At the r2SCAN-D4//ωB97X-D3(BJ) level, the gas-phase ion-pair formation e⁻ + IrCp(CO)(py) → Ir(CO)(py)⁺ + Cp⁻ + e⁻ (py: pyridine) (remark: not checked against measurements) shows a 0 K thermochemical threshold energy of 8.53 eV. At the PBEsol on HSE06 geometries level, Cu incorporated on the Si sublattice in sinoite (disilicon dinitride oxide) (charge -2, spin 1/2, about C1 symmetry, nucleus: Cu with 1 O at 1.85 Å and 3 N at 1.89 to 2.02 Å, part of the defect and with the most spin) (remark: transition-metal guests' couplings missed their lab check; the orbital term is left out, and may be large) shows a dipolar ⁶³Cu hyperfine coupling A_dip (A∥ = A_iso + 2A_dip) of 171 MHz. At the r2SCAN ΔSCF level, an In atom (neighbours O at 2.06, 2.08, 2.12, 2.12 and 2.62 Å; nearest metal Zn at 3.00 Å; 2.59 Å from the defect) at an O vacancy (charge +2; the missing O was bonded to 2 In and 1 Zn; nearest metals In at 2.6 Å, In at 2.6 Å, Zn at 2.9 Å, Ga at 3.1 Å and In at 3.5 Å) in non-crystalline In–Ga–Zn oxide with [In]:[Ga]:[Zn] = 3:1:1 (remark: not checked against measurements; a learned potential made the glass; includes a lasting rearrangement of the glass; without the cell's charged background, about 0.2 eV higher per unit of positive charge) shows a XPS chemical shift ΔE_b of the In 3d level relative to its mean in the defect-free film of 0.08 eV. At the DFT (PBEsol) level, Ba5Ga5Sn in P-6m2, no. 187 (DFT-r2SCAN optimised crystal structure) shows a ballistic conductance per unit area across the (0001) plane of 0.188 ×10¹⁵ S/m², a ballistic conductance per unit area across the (10-10) plane of 0.181 ×10¹⁵ S/m², a ballistic conductance per unit area across the (11-20) plane of 0.192 ×10¹⁵ S/m² and a ballistic conductance per unit area across the (10-11) plane of 0.197 ×10¹⁵ S/m². According to harmonic transition-state theory on r2SCAN+rVV10//rev-vdW-DF2, the reaction TiCpCl3* → TiCpCl2* + Cl* on Al-terminated γ-TiAl(110) (remark: the same calculation in rev-vdW-DF2 missed its lab check on barriers; the energy of spin polarization is rev-vdW-DF2's; only an estimate, as no saddle converged; the slab's lower magnetic state isn't used) has a log10(k_f/s⁻¹) at 200 °C of 9.8, a log10(k_f/s⁻¹) at 300 °C of 10.1, a log10(k_f/s⁻¹) at 400 °C of 10.3, a common logarithm of the rate constant of the back reaction in s⁻¹ per site, at 300 °C and unit coverages of 3.0 and a log10 of the reaction probability per gas-surface collision at 300 °C of -0.1. At the optB88-vdW//r2SCAN+rVV10 level, the reaction Ru(tmm)(CO)3 → Ru(tmm)(CO)2* + CO* (Ru(tmm)(CO)3 = tricarbonyl(trimethylenemethane)ruthenium) at a full inhibitor layer of butanal (bound by butanal → C4H7O* + ½ H2; 5.6 per nm²) on TiN(100) (clean surface) (1.78 nm² periodic slab model) (remark: not checked against measurements; a higher saddle may lie on the way; from a constrained structure, not a true saddle; the inhibitors move aside, over an unknown barrier) shows a saddle-point energy relative to the isolated reactants of 1.80 eV and a shift of the transition-state energy by the inhibitor, inhibited less uninhibited surface, each at its best site of 2.37 eV. At the transition-state theory on r2SCAN+rVV10 level, a single Mo adatom on the W(110) surface whose outermost layer is one-quarter Cu (remark: not checked against measurements; the added element's arrangement is assumed) shows a jump rate per path along the easiest diffusion direction at 25 °C of 9.6e-05 s⁻¹, a jump rate per path along the easiest diffusion direction at 100 °C of 0.19 s⁻¹, a jump rate per path along the easiest diffusion direction at 250 °C of 1000 s⁻¹ and a jump rate per path along the easiest diffusion direction at 400 °C of 120000 s⁻¹. According to r2SCAN-D4//ωB97X-D3(BJ), the gas-phase ion-pair formation e⁻ + PH(CF3) → P(CF3)⁺ (rearranged) + H⁻ + e⁻ (remark: not checked against measurements) has a 0 K thermochemical threshold energy of 10.67 eV. At the rev-vdW-DF2 level, CF2/Ir(211) shows a Bader net charge Q_ads of -0.30 e, a ΔΦ_ads at an area of 1.09 nm² per adsorbate of 0.26 eV and a highest harmonic vibrational frequency of the adsorbate of 1039 cm-1. According to rev-vdW-DF2//r2SCAN+rVV10, acetic acid adsorbed on bare monoclinic HfO2(-111) (undissociated, 0.76 molecules/nm²) (remark: at best metastable, as a reacted form is lower in r2SCAN+rVV10) has an adsorption energy E_ads (negative = exothermic) of -1.38 eV. At the scalar-relativistic ωB97M-V level, a neutral V atom interacting with a neutral Tc atom in vacuum (vs. E_cm, classical scattering on the repulsive part of V(r), lowest state found) (remark: not checked against measurements) shows a MTCS at 100 eV of 3.49 Å², a MTCS at 300 eV of 2.32 Å², a MTCS at 1000 eV of 1.34 Å² and a MTCS at 3000 eV of 0.688 Å². At the r2SCAN meta-GGA level, a C-on-Si antisite next to O incorporated on the C sublattice in 3C-silicon carbide (lowest-energy structure taken separately for each charge) (remark: not checked against measurements) shows a (+/2+) thermodynamic transition level above the valence band edge of 0.88 eV, a pressure derivative of the (+2/+1) level position above the valence-band maximum of 3 meV/GPa and a pressure coefficient of E_C − ε(+2/+1) of -6 meV/GPa. According to harmonic transition-state theory on rev-vdW-DF2, breakdown of Mo(CH3)I3 already adsorbed on molybdenum (110) into MoI3* and CH3* (remark: this method missed its lab check on barriers; a bond is so stretched that an adsorbate may be little more than its pieces; DFT didn't follow the whole path; the saddle is mainly another motion than the bond's breaking; further bonds break past the saddle) has a common logarithm of the rate constant of the back reaction in s⁻¹ per site, at 300 °C and unit coverages of 3.0. At the r2SCAN meta-GGA level, N incorporated on the O sublattice next to an O vacancy in IGZO in P2/m, no. 10 (in the cation-ordered cell, at one O site with 2 Ga and 2 Zn nearest neighbours (average bond 2.03 Å) and another O site with 3 In and 1 Zn nearest neighbours (average bond 2.12 Å), spin moment 1 μB for charge +2 and 0 μB for charge +1, with the charge-+1 state metastable) (remark: the pair isn't bound at some charges; this method missed its lab check) shows a (+/2+) thermodynamic transition level above the valence band edge of 0.61 eV and a (+/2+) thermodynamic transition level below the conduction band edge of 1.19 eV. At the a mean-field microkinetic model on optB88-vdW//rev-vdW-DF2 (worse than guessing on published processes) level, Ru growth on Ru(10-15) by thermal ALD, half-cycle A: RuO4, half-cycle B: Si2H6 (doses: 10 Pa for 2 s then 100 Pa for 10 s, with 5 s purges) (remark: this model missed its lab check; every site acts as a step edge in the model; saturation is unsure, as dense layers rebuild the surface; no growth of Ru, with solid SiO2 favoured; that may be false, as this functional puts deposition too far uphill; the precursor alone deposits more if its residues can form a compound) shows a net Ru growth per cycle at 400 °C of 0.023 atoms/nm². According to HISS, Ge incorporated on the N sublattice in beta-silicon nitride (N site, CN = 3 (Si), d_avg = 1.73 Å, M = 0 μB (q = +3), 1 μB (q = +2), metastable at q = +3) (remark: one charge is never the lowest (negative U); this method missed its lab check) has a (2+/3+) thermodynamic transition level above the valence band edge of 0.53 eV and a (2+/3+) thermodynamic transition level below the conduction band edge of 6.09 eV.